formula; space group; functional; remark; enthalpy of formation [eV atom⁻¹]
KNi2S2; No. 139; SevenNet-l3i5 (machine-learned potential); -; -0.6
La8W2Te4SeS; No. 12; PET-OMat-S (machine-learned potential); -; -1.0
Ni3CoSn3; No. 8; optPBE-vdW; doubtful: it includes the strain energy of another functional's geometry; 0.0
Ag7Cu2; I4/mmm; PET-OMat-S (machine-learned potential); -; 0.0
Ta3ZrW2C3; No. 156; SCAN; doubtful: it includes the strain energy of another functional's geometry; -0.4
Y3O2; No. 166; hybrid DFT (HSE06); -; -2.3
U3Si2C2; No. 139; MACE-MPA-0 (machine-learned potential); -; -0.3
Y4Sb3Bi; No. 13; PET-OMat-S (machine-learned potential); -; -1.1
Ti2WCr2Mo; No. 12; DFT-PBEsol; doubtful: it includes the strain energy of another functional's geometry; 0.0
Co6Al5Si; No. 65; TM; doubtful: it includes the strain energy of another functional's geometry; -0.6
CaRhH6; R-3m; DFT-PBEsol; -; -0.2
K2Na2CuPdS4; No. 8; r2SCAN+D3(BJ); doubtful: it includes the strain energy of another functional's geometry; -1.0
PdCoNi6; No. 25; DFT-PBEsol; -; 0.0
Mo2Zr2S5Te3; No. 156; hybrid DFT (HSE06); doubtful: it includes the strain energy of another functional's geometry; -0.9
Hg5Cu3; No. 123; MACE-MPA-0 (machine-learned potential); -; 0.2
Ru4IrCoSi2; No. 115; hybrid DFT (HSE06); doubtful: it includes the strain energy of another functional's geometry; -0.1